Computed values

We ran DFT (PBEsol) on Ga2AlP3 (Imm2) and found that its lattice constant a is 3.855 Å, its lattice constant b is 11.56 Å and its lattice constant c is 5.448 Å. When a substitutional In impurity at the Ga site (In$_{Ga}$) in rhombohedral gallium monophosphide (R-3m) (1 in every 26 substituted) is calculated with DFT (r2SCAN), the lattice constant a is 3.853 Å, the lattice constant c is 19.18 Å, the mean distance from the doped site to its 4 nearest neighbours is 2.540 Å and the change in volume per atom is 0.966 %. We ran DFT (PBE) on Mn2GaSi (Pmn21) and found that its lattice constant a is 3.854 Å, its lattice constant b is 5.674 Å, its lattice constant c is 4.810 Å, its density is 6.558 g/cm³, its mean distance to the nearest neighbour is 2.422 Å and its shortest distance between two atoms is 2.403 Å. When a nanosheet of gallium monoselenide is calculated with DFT (PBE), the lattice constant a is 3.843 Å, the lattice constant b is 22.44 Å, the mean distance to the nearest neighbour is 2.474 Å, the height between the outermost atoms is 5.291 Å and the mean distance from Se to its 3 nearest neighbours is 2.505 Å.